{"formula": "alpha-quartz germanium dioxide", "sg": "P3₁21", "case": "Ti on the Ge site (TiGe), charge +1, spin 1/2, about C1 symmetry, nucleus: Ge with 4 O at 1.73 to 1.76 Å, 4.22 Å from the atom with the most spin", "xc": "HSE06", "remark": "a lower, rearranged state exists; the isotropic part lacks core polarization", "principal ⁷³Ge hyperfine value (smallest in size) [MHz]": 1.55, "principal ⁷³Ge hyperfine value (middle in size) [MHz]": 1.65, "principal ⁷³Ge hyperfine value (largest in size) [MHz]": 1.67}
{"formula": "α-germanium", "case": "O-N pair (Oᵢ–N_Ge), at the measured lattice, charge 0, spin 1/2, about C1 symmetry, nucleus: Ge with 4 Ge at 2.45 Å, 6.17 Å from the atom with the most spin", "xc": "HSE06", "remark": "the isotropic part lacks core polarization", "principal ⁷³Ge hyperfine value (smallest in size) [MHz]": -8.96, "principal ⁷³Ge hyperfine value (middle in size) [MHz]": -9.27, "principal ⁷³Ge hyperfine value (largest in size) [MHz]": -12.2}